{"compound": "c-ZrO2", "method": "rigid-ion Morse (force field)", "energy relative to the P42/nmc structure [meV/atom]": 0.000}